{"compound": "amorphous-phase InGaZnO4", "system": "In atom (neighbours O at 2.06, 2.13, 2.17, 2.19, 2.21 and 2.43 Å; nearest metal Ga at 3.02 Å; 4.19 Å from the defect) at an O vacancy (charge +1; the missing O was bonded to 1 Ga and 3 Zn; nearest metals Ga at 1.6 Å, Zn at 2.0 Å, Zn at 2.7 Å, Zn at 2.8 Å and Ga at 3.6 Å)", "method": "HSE06 on r2SCAN geometries", "remark": "not checked against measurements; a learned potential made the glass; this method's Ga and In couplings were 30 to 70% too small in two measured radicals; the isotropic part lacks core polarization; this form is never the stable one in HSE06", "isotropic ¹¹⁵In HFCC [MHz]": 24.3, "principal ¹¹⁵In hyperfine coupling constant of least magnitude [MHz]": 22.9, "A_mid(¹¹⁵In) (hyperfine principal value of intermediate magnitude) [MHz]": 23.6, "principal ¹¹⁵In hyperfine coupling constant of greatest magnitude [MHz]": 26.4}
{"compound": "Si(100)-(2×1), with one H on each dimer atom, carrying the product of Si-H* + RuCpEt(CO)2 → Si-RuEt(CO)2* + CpH", "system": "reaction RuEt(CO)2* + H2 → RuH(CO)2* + C2H6 (with further changes of bonds), 1.18 nm² cell, gas at 10 Pa", "method": "transition-state theory on r2SCAN+rVV10", "remark": "not checked against measurements; a lower path may exist", "log10 of the reactive sticking coefficient at 250 °C": -2.5}
{"compound": "W monomer on Mo(110) with a quarter of the first-layer atoms replaced by Al", "method": "PBEsol", "remark": "not checked against measurements; the added element's arrangement is assumed", "activation energy for adatom hopping along the easiest direction [eV]": 1.654}
{"compound": "the gas-phase dissociative ionization e⁻ + Sc(OMe)3 → Sc(OMe)2⁺ + OCH3 + 2 e⁻", "method": "B2GP-PLYP-D3(BJ)//ωB97X-D3(BJ)", "remark": "not checked against measurements", "0 K thermochemical threshold energy [eV]": 10.63}
{"compound": "the reaction Ta(CO)* → Ta* + CO* on Si-terminated TaSi2(10-12)", "method": "RPBE//rev-vdW-DF2", "remark": "the surface itself rearranges", "activation energy from the adsorbed reactant [eV]": 0.97}
{"compound": "Mo(110) (bare) versus SiOCH, represented by methylated amorphous SiO2 with 2.8 Si–CH3 and 1.4 OH per nm²", "system": "initial uptake of bis(ethylcyclopentadienyl)ruthenium after the inhibitor pyridine (100 Pa; a full layer wherever it stays), precursor pressure of 10 Pa", "method": "transition-state theory on rev-vdW-DF2//r2SCAN+rVV10 (no better than guessing on published processes)", "remark": "this method missed its lab check on sticking probabilities; first steps on ideal surfaces, not a film's selectivity; one patch of a glass that a learned potential made; the slab may have a lower form; this approach missed its lab check on selectivity; uptake on Mo(110) may be too high; uptake on SiOCH may be too high", "log10 of the relative uptake rate on Mo(110) versus SiOCH at 250 °C": 2.1, "log10 of the relative uptake rate on Mo(110) versus SiOCH at 350 °C": 1.0}
{"compound": "unsupported (101) thin film of I41/amd anatase TiO2 with a thickness of 6 metal-atom layers", "system": "zero adsorbate coverage", "method": "PBEsol on r2SCAN+rVV10 geometries", "remark": "not checked against measurements", "specific surface energy (mean of both faces) [J m⁻²]": 0.6, "absolute vacuum-level difference between the two surfaces [eV]": 0.01}
{"compound": "V_O near the a-HfO2/a-InGaZn4O7 interface", "system": "d = 1.0 Å from interface 1 into a-HfO2, first shell 2 Hf / 1 Zn, EF = EV (a-InGaZn4O7), μ ref. O2 molecule", "method": "HISS", "remark": "one site in one model; the defect moves or rebonds away from this site; not converged with the cell's size; a lower structure may be missing; not checked against measurements", "ΔEf, charge state +2 [eV]": -3.47}
{"compound": "interstitial H in non-crystalline Ga-Zn oxide of metal ratio Ga:Zn = 5:1", "system": "174-atom model no. 2, EF = E_CBM, chemical potential from ½H2", "method": "HISS", "remark": "a learned potential made the glass; not checked against measurements; includes a lasting rearrangement of the glass", "formation energy of a hydroxyl with two nearby trapped electrons at the most stable site in charge state -1 [eV]": -0.48}
{"compound": "P-doped amorphous SiO2 (PSG) with eight Si atoms for every P atom (simulation cell Si32P4O74)", "system": "one H2O molecule, energetically preferred site in one glass model, centered 2.42 Å from the nearest atom of the unperturbed network, closest approach H–O at 1.67 Å", "method": "r2SCAN on r2SCAN+rVV10 geometries", "remark": "not checked against measurements; the glass is a bond-switching model", "E_sol (vs. free gas, < 0 if bound) [eV]": -0.40}
{"compound": "formation of [Ga(C5H5N)(H2O)5]³⁺ from [Ga(H2O)6]³⁺ and C5H5N in water with loss of H2O", "system": "ligand, in any protonation state: pyridine", "method": "PBE0-D3(BJ)/SMD//B3LYP-D4 with 12 explicit outer waters", "remark": "the same calculation in ωB97M-V/SMD missed its lab check; the method's mean absolute error on like measurements is 2.2 log units", "log10 of the association constant at 25 °C": 4.3}
{"compound": "sp²-bonded a-BN with one extra Cu atom", "system": "q = +1, EF = Eg/2 above the VBM, average of the lowest-energy sites of all cells", "method": "HSE06 on r2SCAN geometries", "remark": "not checked against measurements; the glass is a bond-switching model; the guest binds to a flaw of the glass in some cells; the glass settled further in some cells", "solution energy relative to a free Cu atom [eV]": -2.70}